DFT results

| Compound | Symmetry | Method | Remark | Heat of formation [eV/atom] |
|---|---|---|---|---|
| CH3I | P21/c | HSE06+D3(BJ) | doubtful: it includes the strain energy of another functional's geometry | -0.21 |